Calculated properties

We ran transition-state theory on r2SCAN+rVV10 on pentakis(dimethylamido)tantalum adsorbed on a full inhibitor layer of (dimethylamino)trimethylsilane (bound by SiMe3(NMe2) + H* → SiC3H9* + C2H7N; 0.7 per nm²) on methylated amorphous SiO2 (a model of SiOCH), with 2.8 Si-CH3 and 1.4 OH per nm² (1.45 nm² cell, gas at 10 Pa) (remark: not checked against measurements; one patch of a glass that a learned potential made; the slab may have a lower form; with estimated vibrations) and found that its log10(θ) at adsorption-desorption equilibrium for the intact molecule, 250 °C, reactions ignored is -9.0.